Simulation summary

[r2SCAN with HSE06 band edges] zinc-blende GaP [F-43m], interstitial W (remark: a lower state may be missing): zero-phonon line (ZPL) for electron capture at q = +1 = 1.22 eV, reorganization energy for electron capture by the q = +1 defect = 0.17 eV, average vibrational quantum for electron capture by a centre of charge +1 = 30 meV, Huang–Rhys factor S (lower bound, electron capture, q = +1) = 5.6, classical nonradiative multiphonon (NMP) barrier for electron capture in charge state +1 = 1.66 eV, 300 K emission peak width (FWHM) for capture of a CBM electron by the +1 charge state = 0.23 eV